Calculated properties

compound & case & theory & remark & result \\
\hline
gas-phase reaction Al(vinyl)3 → AlH(vinyl)2 + C2H2 & - & ωB97M(2)//PBE0-D3(BJ) & not checked against measurements & single-step barrier height in enthalpy at 298 K 201.7 kJ mol⁻¹ \\
gas-phase reaction Al(dmap)Cl2 → Al(CH3)Cl2 + CH3N(CH3)CH2CHO & dmap: 1-dimethylamino-2-propoxide & r2SCAN-D4//PBE0-D3(BJ) & the same calculation in ωB97M-V missed its lab check on main-group barriers; the saddle lies below the separated products & activation enthalpy of an individual reaction step at 298 K 268.1 kJ mol⁻¹ \\
gas-phase ligand exchange between WOF4 and Si2H6 to form WH(O)F3 and SiH3SiH2F & - & ωB97M-V//ωB97X-D3(BJ) (ωB97X-V for some structures) & not checked against measurements & ΔH‡(298 K) relative to separated reactants on the singlet surface 76.3 kJ mol⁻¹ \\
gas-phase reaction GaH2(NEtMe) → GaH3 + MeN=CHMe & - & CCSD(T)//PBE0-D3(BJ) & not checked against measurements & single-step barrier height in enthalpy at 298 K 146.4 kJ mol⁻¹ \\